With DFT-r2SCAN, we obtain for orthorhombic calcium silver antimonide (CaAg2Sb2) (Cmcm, No. 63) an occupation n_4d per Ag atom of 9.9, a centre of gravity of the occupied Ag 4d states with respect to the Fermi energy of -4.79 eV, an occupation n_5s per Sb atom of 1.8, a centre of gravity of the occupied Sb 5s states with respect to the Fermi energy of -9.09 eV, an occupation n_5p per Sb atom of 3.9 and a centre of gravity of the occupied Sb 5p states with respect to the Fermi energy of -2.41 eV.

Calculations on orthorhombic intermetallic Y3RuSn2 (Pnma, No. 62) with DFT-r2SCAN yield an occupation n_5p per Sn atom of 3.1 and a centre of gravity of the occupied Sn 5p states with respect to the Fermi energy of -2.09 eV.